First-principles data

Crystal & Case & Functional & Ga–N(ring) WBI & Ga–OH Wiberg bond index & Smallest WBI between Ga and a coordinated water molecule & Largest Ga–O(water) Wiberg bond index \\
\hline
[Ga(C$_7$H$_6$N$_2$)(OH)(H$_2$O)$_4$]²⁺(aq) & octahedral, singlet, ligand bound by 1 ring N, protonated at ring N; ligand, in any protonation state: benzimidazole & ωB97M-V/SMD//B3LYP-D4 with no outer waters & 0.48 & 0.68 & 0.33 & 0.35 \\